First-principles data

ThSbSe [P4/nmm] / r2SCAN+rVV10 / magnitude of C_Q(Sb) 354 MHz / highest ν_NQR(Sb) 106 MHz / EFG V_zz (Se) -6.16 ×10²¹ V/m² / quadrupole asymmetry parameter for selenium 0.00
Ti3CoIr2 [P4/mmm] / DFT-r2SCAN / density of states at the Fermi level with spin-orbit coupling 0.70 per eV per atom / atomisation energy per atom including spin-orbit effects 5.98 eV per atom
MnRhIr2 [I4/mmm] / DFT-r2SCAN / bare Drude plasma energy 5.53 eV / lowest unscreened intraband plasma energy over electric-field directions 4.17 eV / −ε_1/ε_2 at 633 nm 0.39 / solar-weighted absorptance of an optically thick sample 28 % / daylight transmission at 10 nm thickness 11 % / hyperbolic bandwidth 0.00 eV
ordered BaMg0.5Zn1.5Sn2 [P-4m2] / DFT-r2SCAN / minimum zinc–tin bond distance d_min 2.68 angstrom / minimum magnesium–tin bond distance d_min 2.86 angstrom / minimum barium–zinc bond distance d_min 3.63 angstrom